Simulation summary

* Ni₃AuSi₆ [R-3m, no. 166], neutral silicon monovacancy (V_Si), Si-rich chemical potential, lattice site 6c, frac. coords. [0, 0, 0.21]: r²SCAN defect formation energy without geometry optimisation 1.32 eV, change in net magnetic moment 0.0 μ_B